Within transition-state theory on r2SCAN+rVV10 (no better than guessing on published processes), the initial uptake of (cyclopentadienyl)trimethoxohafnium after the inhibitor aniline (100 Pa; a layer with a one-molecule gap in each cell wherever it stays) on clean W(110) surface versus an a-SiO<sub>2</sub> surface with 4.1 OH groups per nm² (precursor partial pressure 10 Pa) (remark: this method missed its lab check on sticking probabilities; first steps on ideal surfaces, not a film's selectivity; one patch of a glass that a learned potential made; the slab has a lower form; this approach missed its lab check on selectivity; uptake on W(110) may be too high) is found to have a log10 of the ratio of the uptake rate on W(110) to that on SiO<sub>2</sub> at 150 °C of 0.0, a log10 of the ratio of the uptake rate on W(110) to that on SiO<sub>2</sub> at 250 °C of 0.0 and a log10 of the ratio of the uptake rate on W(110) to that on SiO<sub>2</sub> at 350 °C of 0.6.